DFT results

Crystal & Symmetry & System & Functional & Remark & Result \\
\hline
monoclinic zirconium(IV) oxide & P21/c & (Sc_Zr–Cl_O) defect complex, in its lowest form at each charge & r2SCAN meta-GGA & not checked against measurements & defect relaxation volume for q = 0 3.7 Å³; biaxial strain coefficient of the formation energy, (001) plane, tensile strain positive, charge state q = 0 -184 meV/%; dE_f/dε (uniaxial stress ∥ [100], tensile ε > 0, q = 0) -12 meV/% \\
amorphous oxide of In and Ga in the atomic ratio 3:1 & - & O atom (bonded to 4 In; 3.14 Å from the defect) at an O vacancy (charge +2; the missing O was bonded to 3 In and 1 Ga; nearest metals Ga at 2.0 Å, In at 2.3 Å, In at 2.7 Å, In at 2.8 Å and In at 3.1 Å) & LAK on r2SCAN geometries & such values missed their lab check; a learned potential made the glass & nuclear quadrupole coupling constant C_Q of ¹⁷O 1.99 MHz \\